{"formula": "AgGaTe2", "sg": "I-42d", "case": "Ni substituting for Ag, 1 in 8", "xc": "DFT (PBEsol)", "total magnetic moment per cell [μ_B]": 0.925, "maximum local spin moment [μ_B]": 0.516}
{"formula": "trigonal Al6Cu3Ag", "sg": "P3m1", "case": "indium atom occupying an aluminum lattice site (InAl) (site 4 of 6), 1 in 24", "xc": "SOGGA", "DOS near EF (about ±0.4 eV) [states/eV per atom]": 0.280}
{"formula": "TaMo", "sg": "Pmmm", "case": "(001) surface, 11.4 Å film", "xc": "BEEF-vdW", "remark": "doubtful: it includes the strain energy of another functional's geometry", "specific surface energy [J m-2]": 2.70}
{"formula": "cubic BiMgBa2O6", "sg": "Fm-3m", "case": "neutral hydrogen interstitial (H_i), 30-atom cell", "xc": "DFT (r2SCAN)", "DOS near EF (about ±0.4 eV) [states/eV per atom]": 0.628}
{"formula": "tetragonal ScMg7", "sg": "I4/mmm", "case": "neutral magnesium on the scandium site (MgSc), 72-atom cell, Mg-rich", "xc": "AM05", "remark": "doubtful: it includes the strain energy of another functional's geometry", "E_form [eV]": 0.32}
{"formula": "WSTe", "sg": "P-6m2", "case": "neutral W vacancy (next to 6 S), 24-atom cell", "xc": "DFT (r2SCAN)", "remark": "doubtful: the moment doesn't fit the electron count, so bands are partly filled on this k-mesh", "total magnetic moment per cell [μ_B]": 1.388, "maximum local spin moment [μ_B]": 0.114}
{"formula": "orthorhombic AlZn3Y4", "sg": "Pmmm", "case": "hafnium atom occupying an yttrium lattice site (HfY) (next to 2 Al and 6 Zn), 1 in 16", "xc": "optB88-vdW", "DOS near EF (about ±0.4 eV) [states/eV per atom]": 0.798}
{"formula": "orthorhombic FeSr2O3", "sg": "Immm", "case": "(001) face, 12.4 Å film", "xc": "hybrid DFT (HSE06)", "remark": "doubtful", "electron affinity χ [eV]": 1.00}
{"formula": "InIr2Ca2", "case": "(100) slab, about 10 Å thick (on the ordered crystal's own axes), with Y for the outermost Ca", "xc": "hybrid DFT (HSE06)", "calculated E_gap [eV]": 0.00}
{"formula": "monoclinic Au10PdCu", "sg": "C2/m", "xc": "EAM (force field)", "mean atomic volume [Å³ per atom]": 16.4}
{"formula": "tetragonal GaNi2Sc3", "sg": "P4/mmm", "case": "(110) face, 4.5 Å film", "xc": "DFT (LDA)", "remark": "doubtful", "DOS near EF (about ±0.2 eV) [states/eV per atom]": 0.880}
{"formula": "triclinic Pb6TeSe3Br4", "sg": "P1", "xc": "DFT (PBEsol)", "formation energy per atom [eV atom⁻¹]": -0.69}
{"formula": "monoclinic SnTaS4", "sg": "C2/m", "case": "two-dimensional (2D) nanosheet, 2 layers", "xc": "mBEEF", "calculated E_gap [eV]": 0.00}
{"formula": "monoclinic ordered TiS0.5Te1.5", "sg": "Pm", "case": "two-dimensional (2D) nanosheet, 2 layers", "xc": "r²SCAN+D3(BJ)", "mean nearest-neighbour (NN) spacing [Å]": 2.585, "separation of the outermost nuclei along the surface normal [Å]": 10.14, "average spacing between adjacent layers [Å]": 6.598}
{"formula": "orthorhombic PbSn3Mn2", "sg": "Fmm2", "xc": "PBEsol+DMFT", "largest persistent d-electron local moment in the paramagnet [μ_B]": 2.510, "largest equal-time local magnetic moment of any d shell [μ_B]": 2.956}
{"formula": "rhombohedral BiAs3", "sg": "R-3m", "case": "(0001) face, 11.0 Å film", "xc": "DFT (LDA)", "calculated E_gap [eV]": 0.00}
{"formula": "trigonal PbGeTeO6", "sg": "P312", "case": "(11-20) face, 5.1 Å film", "xc": "DFT (r2SCAN)", "E_vac − E_VBM [eV]": 6.85}
{"formula": "monoclinic Al2GaIn3P6", "sg": "Cm", "xc": "DFT (PBEsol)", "mean atomic volume [Å³ per atom]": 22.7}
{"formula": "rhombohedral AlCu6Co", "sg": "R-3m", "case": "manganese atom occupying a cobalt lattice site (MnCo), 1 in 4", "xc": "PBEsol+DMFT", "largest persistent d-electron local moment in the paramagnet [μ_B]": 3.491, "largest equal-time local magnetic moment of any d shell [μ_B]": 3.623}
{"formula": "WMoSe3Te", "sg": "P-6m2", "xc": "rVV10", "calculated widest gap in the density of states around EF [eV]": 0.536, "calculated E_gap (HOMO-LUMO) [eV]": 0.536}
{"formula": "tetragonal NiPtCo3Fe5", "sg": "P4mm", "case": "(110) face, 7.7 Å film", "xc": "DFT (PBEsol)", "vacuum work function [eV]": 4.98}
{"formula": "orthorhombic Fr2Te3", "sg": "Cmc21", "case": "(110) face, 6.9 Å film", "xc": "r²SCAN+D4", "calculated lowest direct bandgap [eV]": 1.386}
{"formula": "orthorhombic Zn5Rh2La", "sg": "Immm", "case": "silver atom occupying a zinc lattice site (AgZn) (9-fold site), 1 in 20", "xc": "hybrid DFT (HSE06)", "DOS near EF (about ±0.4 eV) [states/eV per atom]": 0.365}
{"formula": "orthorhombic Al2ZnAu2", "sg": "Pmmn", "xc": "r²SCAN+rVV10+SOC", "DOS near EF (about ±0.2 eV) [states/eV per atom]": 0.227}